{"compound": "bilayer of H-WSTe (S-W-Te from the bottom) on WSe2 midway between AbA BcB and AbA CaC stacking", "system": "sites lettered from the bottom, anions in capitals, strained to a common lattice", "method": "HSE06-D3(BJ) on r²SCAN+rVV10 geometries", "remark": "not checked against measurements; sensitive to the layer spacing, which this method didn't relax", "energy relative to AbA BcB stacking [meV per unit cell]": 34.98}
{"compound": "parallel bilayer of H-MoTe2 with its upper layer shifted 1/6 of the cell's long diagonal from AbA AbA stacking", "system": "sites lettered from the bottom, anions in capitals, AbA BcB is at 1/3", "method": "r²SCAN+rVV10", "remark": "not checked against measurements", "energy relative to AbA BcB stacking [meV per unit cell]": 52.80, "van der Waals gap (distance between facing atomic planes) [Å]": 3.982, "potential step (top vacuum minus bottom vacuum) [mV]": -8.5}
{"compound": "bilayer of H-MoSTe (Te-Mo-S from the bottom) on WSe2 midway between AbA BcB and AbA CaC stacking", "system": "sites lettered from the bottom, anions in capitals, strained to a common lattice", "method": "DFT-LDA", "remark": "not checked against measurements", "energy relative to AbA BcB stacking [meV per unit cell]": 13.45, "van der Waals gap (distance between facing atomic planes) [Å]": 3.431, "potential step (top vacuum minus bottom vacuum) [mV]": -1328.1}
{"compound": "a parallel bilayer of MoS2 midway between AbA BcB and AbA CaC stacking", "system": "at -4% biaxial strain, sites lettered from the bottom, anions in capitals", "method": "rev-vdW-DF2", "remark": "not checked against measurements; sensitive to the choice of valence shells", "energy relative to AbA BcB stacking [meV per unit cell]": 13.51, "van der Waals gap (distance between facing atomic planes) [Å]": 3.193}
{"compound": "AbA AbA-stacked MoSe2 bilayer at 0° twist", "system": "at +1% biaxial strain, sites lettered from the bottom, anions in capitals", "method": "optB86b-vdW", "remark": "not checked against measurements; sensitive to the choice of valence shells", "energy relative to AbA BcB stacking [meV per unit cell]": 77.85, "van der Waals gap (distance between facing atomic planes) [Å]": 3.794}
{"compound": "parallel bilayer of MoSe2 on WSe2 in AbA AbA stacking", "system": "sites lettered from the bottom, anions in capitals, strained to a common lattice", "method": "HSE06-D3(BJ) on r²SCAN+rVV10 geometries", "remark": "not checked against measurements; sensitive to the layer spacing, which this method didn't relax", "energy relative to AbA BcB stacking [meV per unit cell]": 139.33}
{"compound": "a bilayer of WSSe (Se-W-S from the bottom) on MoSSe (Se-Mo-S from the bottom) in AbA AbA stacking", "system": "sites lettered from the bottom, anions in capitals, strained to a common lattice", "method": "r²SCAN+rVV10", "remark": "not checked against measurements", "energy relative to AbA BcB stacking [meV per unit cell]": 65.70, "van der Waals gap (distance between facing atomic planes) [Å]": 3.783, "potential step (top vacuum minus bottom vacuum) [mV]": -1390.0}
{"compound": "a parallel bilayer of WSe2 midway between AbA BcB and AbA CaC stacking", "system": "sites lettered from the bottom, anions in capitals", "method": "HSE06-D3(BJ) on r²SCAN+rVV10 geometries", "remark": "not checked against measurements; sensitive to the layer spacing, which this method didn't relax", "energy relative to AbA BcB stacking [meV per unit cell]": 30.18}
{"compound": "bilayer of H-MoSTe (S-Mo-Te from the bottom) on MoSe2 with its upper layer shifted 7/12 of the cell's long diagonal from AbA AbA stacking", "system": "sites lettered from the bottom, anions in capitals, strained to a common lattice, AbA BcB is at 1/3", "method": "r²SCAN+rVV10", "remark": "not checked against measurements", "energy relative to AbA BcB stacking [meV per unit cell]": 15.02, "van der Waals gap (distance between facing atomic planes) [Å]": 3.198, "potential step (top vacuum minus bottom vacuum) [mV]": 1482.5}
{"compound": "a bilayer of MoSSe (S-Mo-Se from the bottom) on MoSSe (Se-Mo-S from the bottom) midway between AbA BcB and AbA CaC stacking", "system": "sites lettered from the bottom, anions in capitals", "method": "r²SCAN+rVV10", "remark": "not checked against measurements", "energy relative to AbA BcB stacking [meV per unit cell]": 15.84, "van der Waals gap (distance between facing atomic planes) [Å]": 3.171}
{"compound": "a parallel bilayer of WS2 with its upper layer shifted 1/6 of the cell's long diagonal from AbA AbA stacking", "system": "at +4% biaxial strain, sites lettered from the bottom, anions in capitals, AbA BcB is at 1/3", "method": "r²SCAN+rVV10", "remark": "not checked against measurements", "energy relative to AbA BcB stacking [meV per unit cell]": 48.04, "van der Waals gap (distance between facing atomic planes) [Å]": 3.460, "potential step (top vacuum minus bottom vacuum) [mV]": -10.3}
{"compound": "bilayer of MoSSe (S-Mo-Se from the bottom) on MoSe2 midway between AbA BcB and AbA CaC stacking", "system": "sites lettered from the bottom, anions in capitals, strained to a common lattice", "method": "RPA@PBEsol on r²SCAN+rVV10 geometries", "remark": "not checked against measurements; sensitive to the layer spacing, which this method didn't relax", "energy relative to AbA BcB stacking [meV per unit cell]": 18.65}
{"compound": "bilayer of WSSe (Se-W-S from the bottom) on WSe2 with its upper layer shifted 5/12 of the cell's long diagonal from AbA AbA stacking", "system": "sites lettered from the bottom, anions in capitals, strained to a common lattice, AbA BcB is at 1/3", "method": "r²SCAN+rVV10", "remark": "not checked against measurements", "energy relative to AbA BcB stacking [meV per unit cell]": 7.64, "van der Waals gap (distance between facing atomic planes) [Å]": 3.364, "potential step (top vacuum minus bottom vacuum) [mV]": -728.4}
{"compound": "bilayer of MoSSe (Se-Mo-S from the bottom) on WSe2 with its upper layer shifted 1/6 of the cell's long diagonal from AbA AbA stacking", "system": "sites lettered from the bottom, anions in capitals, strained to a common lattice, AbA BcB is at 1/3", "method": "r²SCAN+rVV10", "remark": "not checked against measurements", "energy relative to AbA BcB stacking [meV per unit cell]": 41.84, "van der Waals gap (distance between facing atomic planes) [Å]": 3.632, "potential step (top vacuum minus bottom vacuum) [mV]": -754.4}
{"compound": "parallel bilayer of H-WTe2 on H-MoTe2 midway between AbA BcB and AbA CaC stacking", "system": "sites lettered from the bottom, anions in capitals, strained to a common lattice", "method": "rev-vdW-DF2", "remark": "not checked against measurements; sensitive to the choice of valence shells", "energy relative to AbA BcB stacking [meV per unit cell]": 20.73, "van der Waals gap (distance between facing atomic planes) [Å]": 3.598}
{"compound": "bilayer of WSSe (S-W-Se from the bottom) with its upper layer shifted 7/12 of the cell's long diagonal from AbA AbA stacking", "system": "sites lettered from the bottom, anions in capitals, AbA BcB is at 1/3", "method": "r²SCAN+rVV10", "remark": "not checked against measurements", "energy relative to AbA BcB stacking [meV per unit cell]": 12.30, "van der Waals gap (distance between facing atomic planes) [Å]": 3.280, "potential step (top vacuum minus bottom vacuum) [mV]": 1400.4}